* 4H-SiC (P63mc) with Tl on 2.78% of the C sites (1.3×10²¹ cm⁻³), periodic array of neutral dopants, site beside 4 Si (hexagonal), at the undoped r2SCAN lattice, site symmetry 3m, no spin-orbit coupling: TASK on r2SCAN geometries (remark: not checked against measurements; another form is close in energy, and other methods may prefer it) theoretical mean energy of the third-lowest majority-spin impurity band in the gap above the valence band edge 2.05 eV, theoretical bottom of the third-lowest majority-spin impurity band in the gap (above the valence band edge) 1.63 eV, theoretical top of the third-lowest majority-spin impurity band in the gap (above the valence band edge) 2.36 eV, filling of the third impurity band from the bottom of the gap, majority spin 83 %, share on Tl of the third-lowest majority-spin impurity band in the gap 31 %, share on Tl's neighbors of the third-lowest majority-spin impurity band in the gap 24 %